V_O–2H complex near the a-Al2O3/bixbyite In2O3(001) interface, 5.2 Å into the a-Al2O3 from interface 1; hybrid DFT (HSE06) (remark: one site in one model; the passivant doesn't stay bonded at the defect; includes a wider rearrangement of the stack; this method missed its lab check); transition level above valence band of bixbyite In2O3 (+4/+2): 2.44 eV